DFT results

gas-phase reaction HfCl3(NHMe) → HfHCl3 + HN=CH2 by PBE0-D3(BJ) (remark: not checked against measurements) -> enthalpy of reaction at 298 K 248.5 kJ mol⁻¹, entropy of reaction at 298 K and 1 bar 150 J/(mol K)
gas-phase reaction Ge(OiPr)4 + NH3 → Ge(NH2)(OiPr)3 + iPrOH by ωB97M-V//PBE0-D3(BJ) (remark: not checked against measurements) -> enthalpy of reaction at 298 K 30.4 kJ mol⁻¹, Gibbs free energy of reaction at 298 K and 1 bar 17 kJ mol⁻¹, Gibbs free energy of reaction at 500 K and 1 bar 5 kJ mol⁻¹, Gibbs free energy of reaction at 700 K and 1 bar -8 kJ mol⁻¹
gas-phase reaction Al(CH3CH(CH3)O)(CH3)2 + Si(OH)(NH2)3 → Al(CH3CH(CH3)O)(OSi(NH2)3)(CH3) + CH4, second reactant: a molecular model of a silanol on nitride; surface modeled: silicon nitride by PW6B95-D3(BJ)//ωB97X-D3(BJ) (remark: not checked against measurements; the new group bends back onto the metal, which a surface may not allow) -> ΔH_rxn at 298 K -212.6 kJ mol⁻¹
the gas-phase ligand exchange NbF5 + BCl3 → NbClF4 + BCl2F by PBE0-D3(BJ)//ωB97X-D3(BJ) (remark: not checked against measurements) -> ΔH_rxn at 298 K -31.5 kJ mol⁻¹
the gas-phase reaction Al(CH3CH(CH3)O)I2 → AlI2 + CH3CH(CH3)O by PBE0-D3(BJ) (remark: not checked against measurements) -> enthalpy of reaction at 298 K 432.5 kJ mol⁻¹, entropy of reaction at 298 K and 1 bar 180 J/(mol K)
the gas-phase ligand exchange SiHCl3 + Al(N(CH3)2)3 → SiHCl2N(CH3)2 + Al(N(CH3)2)2Cl by ωB97M-V//ωB97X-D3(BJ) (remark: not checked against measurements) -> ΔH_rxn at 298 K -66.7 kJ mol⁻¹, reaction Gibbs energy ΔrG at 100 °C and 1 bar -78.0 kJ mol⁻¹, reaction Gibbs energy ΔrG at 200 °C and 1 bar -80.7 kJ mol⁻¹, reaction Gibbs energy ΔrG at 300 °C and 1 bar -83.3 kJ mol⁻¹, reaction Gibbs energy ΔrG at 400 °C and 1 bar -85.8 kJ mol⁻¹
gas-phase conversion of InF3 to In(SiH3)F2 via silylation by SiH4 with release of HF by PBE0-D3(BJ)//ωB97X-D3(BJ) (remark: not checked against measurements) -> ΔH_rxn at 298 K -33.4 kJ mol⁻¹
gas-phase reaction Mo(NtBu)2(OiPr)2 → Mo(NtBu)2H(OiPr) + Me2CO by PBE0-D3(BJ) (remark: not checked against measurements) -> enthalpy of reaction at 298 K 144.0 kJ mol⁻¹, entropy of reaction at 298 K and 1 bar 199 J/(mol K)
gas-phase reaction Al(OiPr)3 → Al(OH)(OiPr)2 + propene by ωB97M(2)//PBE0-D3(BJ) (remark: not checked against measurements) -> enthalpy of reaction at 298 K 59.3 kJ mol⁻¹
gas-phase reaction ZnF2 → ZnF + F by PBE0-D3(BJ) -> enthalpy of reaction at 298 K 482.8 kJ mol⁻¹, entropy of reaction at 298 K and 1 bar 139 J/(mol K)
the gas-phase reaction Si(OMe)4 + H2O → Si(OH)(OMe)3 + MeOH by CCSD(T)//PBE0-D3(BJ) (remark: not checked against measurements) -> enthalpy of reaction at 298 K 4.6 kJ mol⁻¹
gas-phase reaction SiI3OCH(CH2N(CH3)2)(CH3) → SiI3OC(CH2)(CH3) + HN(CH3)2 by rev-vdW-DF2//PBE0-D3(BJ) (remark: not checked against measurements) -> enthalpy of reaction at 298 K 72.9 kJ mol⁻¹
gas-phase reaction ZrCp2Me2 + NH3 → ZrCpMe2(NH2) + CpH by ωB97M(2)//PBE0-D3(BJ) (remark: not checked against measurements) -> enthalpy of reaction at 298 K 119.9 kJ mol⁻¹
gas-phase protolysis MoO2Cl2 + (CH3)2NNH2 → MoO2(CH3N(CH3)NH)Cl + HCl by ωB97M-V//ωB97X-D3(BJ) (remark: this method missed its lab check on transition metals' reaction enthalpies) -> ΔH_rxn at 298 K -5.0 kJ mol⁻¹, reaction Gibbs energy ΔrG at 100 °C and 1 bar 7.5 kJ mol⁻¹, reaction Gibbs energy ΔrG at 200 °C and 1 bar 10.9 kJ mol⁻¹, reaction Gibbs energy ΔrG at 300 °C and 1 bar 14.1 kJ mol⁻¹, reaction Gibbs energy ΔrG at 400 °C and 1 bar 17.2 kJ mol⁻¹
gas-phase reaction Si(NEt2)(OMe)3 → Si(NHEt)(OMe)3 + C2H4 by PBE0-D3(BJ) (remark: not checked against measurements) -> enthalpy of reaction at 298 K 86.5 kJ mol⁻¹, entropy of reaction at 298 K and 1 bar 172 J/(mol K)
the gas-phase reaction Mo((CH3)3CN)2(N(CH3)2)2 → Mo((CH3)3CN)2(CH3NCH2) + HN(CH3)2 by PBE0-D3(BJ) (remark: not checked against measurements) -> enthalpy of reaction at 298 K 218.2 kJ mol⁻¹, entropy of reaction at 298 K and 1 bar 173 J/(mol K)
the gas-phase reaction ZrF4 + H2O → ZrF3(OH) + HF by ωB97M-V//PBE0-D3(BJ) (remark: not checked against measurements) -> enthalpy of reaction at 298 K 42.1 kJ mol⁻¹, Gibbs free energy of reaction at 298 K and 1 bar 38 kJ mol⁻¹, Gibbs free energy of reaction at 500 K and 1 bar 35 kJ mol⁻¹, Gibbs free energy of reaction at 700 K and 1 bar 31 kJ mol⁻¹
gas-phase reaction Ti(nBu)Cl3 → TiHCl3 + C4H8, C4H8: 1-butene by ωB97M(2)//PBE0-D3(BJ) (remark: not checked against measurements) -> enthalpy of reaction at 298 K 144.5 kJ mol⁻¹
gas-phase reaction La(iPr)3 → LaH(iPr)2 + propene by CCSD(T)//PBE0-D3(BJ) (remark: not checked against measurements) -> enthalpy of reaction at 298 K 108.2 kJ mol⁻¹
the gas-phase oxidative addition Ir(acac)(CO)2 + NH3 → IrH(acac)(NH2)(CO)2, acac: acetylacetonate by ωB97M-V//ωB97X-D3(BJ) (remark: this method missed its lab check on transition metals' reaction enthalpies; the path may end in a higher isomer of the product) -> ΔH_rxn at 298 K 88.6 kJ mol⁻¹, reaction Gibbs energy ΔrG at 100 °C and 1 bar 142.4 kJ mol⁻¹, reaction Gibbs energy ΔrG at 200 °C and 1 bar 156.9 kJ mol⁻¹, reaction Gibbs energy ΔrG at 300 °C and 1 bar 171.3 kJ mol⁻¹, reaction Gibbs energy ΔrG at 400 °C and 1 bar 185.4 kJ mol⁻¹
the gas-phase reaction Bi(OtBu)3 + HF → BiF(OtBu)2 + tBuOH by ωB97M-V//PBE0-D3(BJ) (remark: not checked against measurements) -> enthalpy of reaction at 298 K -43.1 kJ mol⁻¹, Gibbs free energy of reaction at 298 K and 1 bar -56 kJ mol⁻¹, Gibbs free energy of reaction at 500 K and 1 bar -67 kJ mol⁻¹, Gibbs free energy of reaction at 700 K and 1 bar -78 kJ mol⁻¹
the gas-phase reaction GaMe3 + H2O → GaMe2(OH) + CH4 by r2SCAN-D4//PBE0-D3(BJ) (remark: not checked against measurements) -> enthalpy of reaction at 298 K -91.0 kJ mol⁻¹
gas-phase oxidative addition WCp2 + H2 → WH2Cp2 by ωB97M-V//ωB97X-D3(BJ) (remark: this method missed its lab check on transition metals' reaction enthalpies; strong spin-orbit coupling is left out) -> ΔH_rxn at 298 K -163.7 kJ mol⁻¹, reaction Gibbs energy ΔrG at 100 °C and 1 bar -108.8 kJ mol⁻¹, reaction Gibbs energy ΔrG at 200 °C and 1 bar -94.1 kJ mol⁻¹, reaction Gibbs energy ΔrG at 300 °C and 1 bar -79.3 kJ mol⁻¹, reaction Gibbs energy ΔrG at 400 °C and 1 bar -64.4 kJ mol⁻¹
gas-phase ligand exchange between SiCl(CH3)3 and Si2H6 to form SiHCl(CH3)2 and CH3SiH2SiH3 by r2SCAN-D4//ωB97X-D3(BJ) (remark: not checked against measurements) -> ΔH_rxn at 298 K 13.5 kJ mol⁻¹